DFT results

| Formula | Case | Method | Remark | Result |
|---|---|---|---|---|
| gas-phase silylation Rh(C2H4)2(acac) + SiH4 → Rh(C2H4)2(SiH3) + Hacac | Hacac: acetylacetone (enol), acac: acetylacetonate | ωB97M-V//ωB97X-D3(BJ) | - | Eckart tunneling coefficient of the highest-lying transition state at 100 °C 1.1; Eckart tunneling coefficient of the highest-lying transition state at 200 °C 1; Eckart tunneling coefficient of the highest-lying transition state at 300 °C 1; Eckart tunneling coefficient of the highest-lying transition state at 400 °C 1 |
| a vacancy of O in free-standing monolayer BiOCl | - | HSE06 | not checked against measurements | ΔHf(q = 0) vs O₂ gas 3.81 eV |